compound; system; functional; remark; result
a free-standing (001) film of 6 cation layers cut from monoclinic (P21/c) ZrO2; 2×1 cell, bare, doped with 1 La for Zr and 1 F for O per 54 Å² cell, dopants in the outermost cation layer; r²SCAN+rVV10; not checked against measurements; "mean change on doping in the bond vectors of cation layer 1, counted from the face near the dopants 0.57 Å; mean change on doping in the bond vectors of cation layer 2, counted from the face near the dopants 0.22 Å; mean change on doping in the bond vectors of cation layer 3, counted from the face near the dopants 0.07 Å; mean change on doping in the bond vectors of cation layer 4, counted from the face near the dopants 0.03 Å; mean change on doping in the bond vectors of cation layer 5, counted from the face near the dopants 0.02 Å; mean change on doping in the bond vectors of cation layer 6, counted from the face near the dopants 0.02 Å"
slab model of the orthorhombic Pca21 HfO2 (100) surface (free-standing, 6 cation layers); polar axis c, 1×2 cell, bare, doped with 2 Y for Hf and 1 O vacancy per 51 Å² cell, dopants in the middle layers; r²SCAN+rVV10; "not checked against measurements; the doped film is only metastable"; "mean change on doping in the bond vectors of cation layer 1, counted from the surface, mean of both faces 0.18 Å; mean change on doping in the bond vectors of cation layer 2, counted from the surface, mean of both faces 0.21 Å; mean change on doping in the bond vectors of cation layer 3, counted from the surface, mean of both faces 0.23 Å"
free-standing rutile (P42/mnm) TiO2(110) slab with 6 cation layers; 2×1 cell, bare, doped with 2 Ga for Ti and 1 O vacancy per 38 Å² cell, dopants in the outermost cation layer; r²SCAN+rVV10; not checked against measurements; "mean change on doping in the bond vectors of cation layer 1, counted from the face near the dopants 0.53 Å; mean change on doping in the bond vectors of cation layer 2, counted from the face near the dopants 0.06 Å; mean change on doping in the bond vectors of cation layer 3, counted from the face near the dopants 0.03 Å; mean change on doping in the bond vectors of cation layer 4, counted from the face near the dopants 0.01 Å; mean change on doping in the bond vectors of cation layer 5, counted from the face near the dopants 0.01 Å; mean change on doping in the bond vectors of cation layer 6, counted from the face near the dopants 0.00 Å"
freestanding (-111)-oriented monoclinic Hf0.5Zr0.5O2 (P21/c) thin film with a thickness of 6 cation layers; Hf and Zr in alternate planes, bare, doped with 2 Dy for Hf and 1 O vacancy per 44 Å² cell, dopants in the outermost cation layer; r²SCAN+rVV10; not checked against measurements; "mean change on doping in the bond vectors of cation layer 1, counted from the face near the dopants 0.45 Å; mean change on doping in the bond vectors of cation layer 2, counted from the face near the dopants 0.08 Å; mean change on doping in the bond vectors of cation layer 3, counted from the face near the dopants 0.02 Å; mean change on doping in the bond vectors of cation layer 4, counted from the face near the dopants 0.01 Å; mean change on doping in the bond vectors of cation layer 5, counted from the face near the dopants 0.00 Å; mean change on doping in the bond vectors of cation layer 6, counted from the face near the dopants 0.00 Å"
slab model of the orthorhombic Pca21 HfO2 (001) surface (free-standing, 6 cation layers); polar axis c, 1×2 cell, with 2 × (OH⁻ added on the positive face and H⁺ added on the negative face), doped with 2 Sm for Hf and 1 O vacancy per 52 Å² cell, dopants in the middle layers; r²SCAN+rVV10; "not checked against measurements; the doped film is only metastable"; "average bond-vector distortion on doping, cation layer 1 counted from the P⁺ face 0.03 Å; average bond-vector distortion on doping, cation layer 2 counted from the P⁺ face 0.05 Å; average bond-vector distortion on doping, cation layer 3 counted from the P⁺ face 0.18 Å; average bond-vector distortion on doping, cation layer 4 counted from the P⁺ face 0.39 Å; average bond-vector distortion on doping, cation layer 5 counted from the P⁺ face 0.52 Å; average bond-vector distortion on doping, cation layer 6 counted from the P⁺ face 0.49 Å"
substrate-free (0001) slab of 6 cation planes cut from hexagonal La2O3 (space group P-3m1); indexed on a 3.9 × 3.9 × 6.1 Å cell, 2×2 cell, bare, doped with 2 Sr for La and 1 O vacancy per 53 Å² cell, dopants in the outermost cation layer; r²SCAN+rVV10; not checked against measurements; "mean change on doping in the bond vectors of cation layer 1, counted from the face near the dopants 0.57 Å; mean change on doping in the bond vectors of cation layer 2, counted from the face near the dopants 0.11 Å; mean change on doping in the bond vectors of cation layer 3, counted from the face near the dopants 0.03 Å; mean change on doping in the bond vectors of cation layer 4, counted from the face near the dopants 0.02 Å; mean change on doping in the bond vectors of cation layer 5, counted from the face near the dopants 0.01 Å; mean change on doping in the bond vectors of cation layer 6, counted from the face near the dopants 0.01 Å"
slab model of the orthorhombic Pca21 Hf0.5Zr0.5O2 (100) surface (free-standing, 6 cation layers); polar axis c, Hf and Zr in alternate planes, 1×2 cell, bare, doped with 2 In for Hf and 1 O vacancy per 51 Å² cell, dopants in the middle layers; r²SCAN+rVV10; "not checked against measurements; the doped film is only metastable"; "average bond-vector distortion on doping, cation layer 1 counted from the higher-vacuum-level face of the undoped film 0.35 Å; average bond-vector distortion on doping, cation layer 2 counted from the higher-vacuum-level face of the undoped film 0.41 Å; average bond-vector distortion on doping, cation layer 3 counted from the higher-vacuum-level face of the undoped film 0.34 Å; average bond-vector distortion on doping, cation layer 4 counted from the higher-vacuum-level face of the undoped film 0.08 Å; average bond-vector distortion on doping, cation layer 5 counted from the higher-vacuum-level face of the undoped film 0.03 Å; average bond-vector distortion on doping, cation layer 6 counted from the higher-vacuum-level face of the undoped film 0.02 Å"
slab model of the orthorhombic Pca21 HfO2 (001) surface (free-standing, 6 cation layers); polar axis c, 1×2 cell, with 2 × (OH⁻ added on the positive face and H⁺ added on the negative face), doped with 1 Ca for Hf and 1 O vacancy per 52 Å² cell, dopants in the outermost cation layer at the polarization's positive face; r²SCAN+rVV10; not checked against measurements; "average bond-vector distortion on doping, cation layer 1 counted from the P⁺ face 0.91 Å; average bond-vector distortion on doping, cation layer 2 counted from the P⁺ face 0.27 Å; average bond-vector distortion on doping, cation layer 3 counted from the P⁺ face 0.07 Å; average bond-vector distortion on doping, cation layer 4 counted from the P⁺ face 0.03 Å; average bond-vector distortion on doping, cation layer 5 counted from the P⁺ face 0.02 Å; average bond-vector distortion on doping, cation layer 6 counted from the P⁺ face 0.01 Å"